First-principles data

Formula; Symmetry; experiment; Method; Remark; Result
MgSnF6; R-3; -; G0W0 with the Bethe-Salpeter equation (from r²SCAN); -; "calculated optical energy gap from BSE on top of G0W0 8.31 eV; lowest direct excitonic transition energy from G₀W₀ and the Bethe–Salpeter equation 8.31 eV; calculated electron–hole binding energy counted in the optical gap E_opt 2.24 eV"
spinel Mg2GeO4; -; Mg2GeO4 (spinel, Fd-3m): optical gap = 5.1 eV (film, spectroscopic ellipsometry); G0W0 with the Bethe-Salpeter equation (from r²SCAN); -; "calculated optical energy gap from BSE on top of G0W0 6.07 eV; lowest direct excitonic transition energy from G₀W₀ and the Bethe–Salpeter equation 6.07 eV; calculated electron–hole binding energy counted in the optical gap E_opt 0.45 eV"
quartz-type BPO4; P3121; -; G0W0 with the Bethe-Salpeter equation (from r²SCAN); estimated for the indirect exciton, with the direct one at 10.12 eV; calculated optical energy gap from BSE on top of G0W0 9.98 eV
KSiBO4; P63; -; G0W0 with the Bethe-Salpeter equation (from r²SCAN); -; "calculated optical energy gap from BSE on top of G0W0 7.79 eV; lowest direct excitonic transition energy from G₀W₀ and the Bethe–Salpeter equation 7.88 eV; calculated electron–hole binding energy counted in the optical gap E_opt 0.91 eV"
hexagonal KNbS2; P63/mmc; -; G0W0 with the Wannier-Mott model (from r²SCAN); estimated for the indirect exciton, with the direct one at 1.70 eV, and with the binding by the Wannier-Mott model; calculated optical energy gap from BSE on top of G0W0 1.31 eV
cubic Ba3SbI3; Pm-3m; -; G0W0 with the Wannier-Mott model (from r²SCAN); with the binding by the Wannier-Mott model; calculated optical energy gap from BSE on top of G0W0 1.88 eV
rhombohedral LaAlO3; -; band gap = 5.6 eV (perovskite); G0W0 with the Bethe-Salpeter equation (from r²SCAN); estimated for the indirect exciton, with the direct one at 5.81 eV; calculated optical energy gap from BSE on top of G0W0 5.70 eV
cubic CaSiF6; Fm-3m; -; G0W0 with the Bethe-Salpeter equation (from r²SCAN); -; "calculated optical energy gap from BSE on top of G0W0 10.83 eV; lowest direct excitonic transition energy from G₀W₀ and the Bethe–Salpeter equation 10.83 eV; calculated electron–hole binding energy counted in the optical gap E_opt 1.90 eV"
CsRbBr2; R-3m; -; G0W0 with the Bethe-Salpeter equation (from r²SCAN); -; "calculated optical energy gap from BSE on top of G0W0 6.41 eV; lowest direct excitonic transition energy from G₀W₀ and the Bethe–Salpeter equation 6.41 eV; calculated electron–hole binding energy counted in the optical gap E_opt 0.88 eV"
tetragonal Li3PS4; I-42m; -; G0W0 with the Bethe-Salpeter equation (from r²SCAN); -; "calculated optical energy gap from BSE on top of G0W0 4.17 eV; lowest direct excitonic transition energy from G₀W₀ and the Bethe–Salpeter equation 4.17 eV; calculated electron–hole binding energy counted in the optical gap E_opt 0.88 eV"
LBO (LiB3O5); Pna21; band gap = 7.78 eV (298 K, direct); G0W0 with the Bethe-Salpeter equation (from r²SCAN); -; "calculated optical energy gap from BSE on top of G0W0 8.64 eV; lowest direct excitonic transition energy from G₀W₀ and the Bethe–Salpeter equation 8.64 eV; calculated electron–hole binding energy counted in the optical gap E_opt 1.37 eV"
triclinic LiBeH3; P-1; -; G0W0 with the Bethe-Salpeter equation (from r²SCAN); -; "calculated optical energy gap from BSE on top of G0W0 6.87 eV; lowest direct excitonic transition energy from G₀W₀ and the Bethe–Salpeter equation 6.93 eV; calculated electron–hole binding energy counted in the optical gap E_opt 0.84 eV"
monoclinic AlPO4; C2; AlPO4 (phase not stated): optical gap = 8.1 eV; G0W0 with the Bethe-Salpeter equation (from r²SCAN); -; "calculated optical energy gap from BSE on top of G0W0 8.15 eV; lowest direct excitonic transition energy from G₀W₀ and the Bethe–Salpeter equation 8.19 eV; calculated electron–hole binding energy counted in the optical gap E_opt 1.50 eV"
monoclinic SrCaSiO4; P21/c; -; G0W0 with the Bethe-Salpeter equation (from r²SCAN); -; "calculated optical energy gap from BSE on top of G0W0 6.95 eV; lowest direct excitonic transition energy from G₀W₀ and the Bethe–Salpeter equation 6.95 eV; calculated electron–hole binding energy counted in the optical gap E_opt 0.62 eV"
Ga2(BO3)F3; P31c; -; G0W0 with the Bethe-Salpeter equation (from r²SCAN); estimated for the indirect exciton, with the direct one at 7.29 eV; calculated optical energy gap from BSE on top of G0W0 7.16 eV
orthorhombic PrBO3; Pnma; -; G0W0 with the Bethe-Salpeter equation (from r²SCAN); 4f levels left out; "calculated optical energy gap from BSE on top of G0W0 6.80 eV; lowest direct excitonic transition energy from G₀W₀ and the Bethe–Salpeter equation 6.80 eV; calculated electron–hole binding energy counted in the optical gap E_opt 0.75 eV"